DFT results

Task: estimate the r2SCAN result for CdPt3 in #65.
Answer: average self-force constant of Pt 151 N/m and average self-force constant of Cd 148 N/m

Task: estimate the r2SCAN result for strontium monofluorophosphate (SrPO3F) in #14.
Answer: average self-force constant of Sr 109 N/m, average self-force constant of P 1056 N/m, average self-force constant of O 354 N/m and average self-force constant of F 193 N/m

Task: estimate the r²SCAN+rVV10 result for SnHgAg2Te2S2 in #5.
Answer: average self-force constant of Ag 49 N/m, average self-force constant of Hg 59 N/m, average self-force constant of Sn 174 N/m, average self-force constant of Te 105 N/m and average self-force constant of S 115 N/m

Task: estimate the r2SCAN result for NpMgCa2N4 in #139.
Answer: average self-force constant of Ca 176 N/m, average self-force constant of Mg 72 N/m, average self-force constant of Np 514 N/m and average self-force constant of N 163 N/m

Q: What does r2SCAN give for LiCoC4O4 in P-43m?
A: The average self-force constant of Li is 67 N/m, the average self-force constant of Co is 607 N/m, the average self-force constant of C is 681 N/m and the average self-force constant of O is 540 N/m.

Q: What does r2SCAN give for Ta5Sb4 in #87?
A: The average self-force constant of Ta is 206 N/m and the average self-force constant of Sb is 181 N/m.

Q: What does r2SCAN give for ScCuAgF6 in #15?
A: The average self-force constant of Ag is 55 N/m, the average self-force constant of Cu is 226 N/m, the average self-force constant of Sc is 303 N/m and the average self-force constant of F is 105 N/m.

Q: What does r2SCAN give for ZnMnGa4S8 in P-4?
A: The average self-force constant of Zn is 102 N/m, the average self-force constant of Mn is 119 N/m, the average self-force constant of Ga is 185 N/m and the average self-force constant of S is 152 N/m.

Task: estimate the r2SCAN result for In5S5Br in #31.
Answer: average self-force constant of In 100 N/m, average self-force constant of S 108 N/m and average self-force constant of Br 48 N/m

Task: estimate the r2SCAN result for ScTaO4 in P21/c.
Answer: average self-force constant of Sc 227 N/m, average self-force constant of Ta 460 N/m and average self-force constant of O 221 N/m

Task: estimate the r2SCAN result for PdPtTeO6 in P-31c.
Answer: average self-force constant of Pd 162 N/m, average self-force constant of Pt 718 N/m, average self-force constant of Te 630 N/m and average self-force constant of O 240 N/m

Task: estimate the r²SCAN+rVV10 result for POF in #4.
Answer: average self-force constant of P 499 N/m, average self-force constant of O 301 N/m and average self-force constant of F 196 N/m

Task: estimate the r2SCAN result for pyrochlore Tc2Sm2O7.
Answer: average self-force constant of Sm 203 N/m, average self-force constant of Tc 427 N/m and average self-force constant of O 197 N/m

Task: estimate the r²SCAN+rVV10 result for AlInAs2 in #160.
Answer: average self-force constant of In 150 N/m, average self-force constant of Al 142 N/m and average self-force constant of As 165 N/m

Q: What does r2SCAN give for Mn3Sr2Sb2O2 in #139?
A: The average self-force constant of Sr is 83 N/m, the average self-force constant of Mn is 106 N/m, the average self-force constant of Sb is 122 N/m and the average self-force constant of O is 87 N/m.

Q: What does r²SCAN+rVV10 give for LiMnO4·3H2O in #186?
A: The average self-force constant of Li is 61 N/m, the average self-force constant of Mn is 1133 N/m, the average self-force constant of O is 414 N/m and the average self-force constant of H is 278 N/m.

Task: estimate the r2SCAN result for silver metasilicate (Ag2SiO3) in #19.
Answer: average self-force constant of Ag 88 N/m, average self-force constant of Si 688 N/m and average self-force constant of O 294 N/m

Q: What does r2SCAN give for stillwellite-type strontium borophosphate?
A: The average self-force constant of Sr is 102 N/m, the average self-force constant of B is 498 N/m, the average self-force constant of P is 1047 N/m and the average self-force constant of O is 380 N/m.

Task: estimate the r²SCAN+U result for CrFeY2O6 in #14.
Answer: average self-force constant of Y 219 N/m, average self-force constant of Fe 250 N/m, average self-force constant of Cr 364 N/m and average self-force constant of O 192 N/m

Task: estimate the r2SCAN result for IrBa2O6 in #186.
Answer: average self-force constant of Ba 72 N/m, average self-force constant of Ir 799 N/m and average self-force constant of O 177 N/m

Task: estimate the r²SCAN+rVV10 result for BiAgBaSe3 in #11.
Answer: average self-force constant of Ag 49 N/m, average self-force constant of Ba 60 N/m, average self-force constant of Bi 81 N/m and average self-force constant of Se 73 N/m

Q: What does r²SCAN+rVV10 give for CsNdS2 in P63/mmc?
A: The average self-force constant of Cs is 37 N/m, the average self-force constant of Nd is 125 N/m and the average self-force constant of S is 84 N/m.

Task: estimate the r2SCAN result for zinc disulfate (ZnS2O7) in #2.
Answer: average self-force constant of Zn 135 N/m, average self-force constant of S 1256 N/m and average self-force constant of O 394 N/m

Task: estimate the r2SCAN result for SrPdVO5 in P-1.
Answer: average self-force constant of Sr 104 N/m, average self-force constant of Pd 356 N/m, average self-force constant of V 768 N/m and average self-force constant of O 223 N/m

Task: estimate the r2SCAN result for IrMn2 in #63.
Answer: average self-force constant of Mn 145 N/m and average self-force constant of Ir 180 N/m

Task: estimate the r2SCAN result for V2GdK3O8 in #11.
Answer: average self-force constant of K 41 N/m, average self-force constant of Gd 191 N/m, average self-force constant of V 833 N/m and average self-force constant of O 227 N/m

Task: estimate the r²SCAN+rVV10 result for Sr6P3N in #148.
Answer: average self-force constant of Sr 81 N/m, average self-force constant of P 85 N/m and average self-force constant of N 80 N/m

Q: What does r2SCAN give for MnZrP in #62?
A: The average self-force constant of Zr is 206 N/m, the average self-force constant of Mn is 162 N/m and the average self-force constant of P is 197 N/m.

Q: What does r2SCAN give for Mg30CdZnO32 in P4/mmm?
A: The average self-force constant of Mg is 187 N/m, the average self-force constant of Cd is 244 N/m, the average self-force constant of Zn is 153 N/m and the average self-force constant of O is 195 N/m.

Q: What does r2SCAN give for GaSm3O6 in #36?
A: The average self-force constant of Sm is 234 N/m, the average self-force constant of Ga is 355 N/m and the average self-force constant of O is 180 N/m.

Q: What does r²SCAN+U give for Al4CoZnO8 in #216?
A: The average self-force constant of Zn is 200 N/m, the average self-force constant of Co is 234 N/m, the average self-force constant of Al is 331 N/m and the average self-force constant of O is 279 N/m.

Task: estimate the r²SCAN+U result for MoCrF6 in #148.
Answer: average self-force constant of Cr 448 N/m, average self-force constant of Mo 419 N/m and average self-force constant of F 148 N/m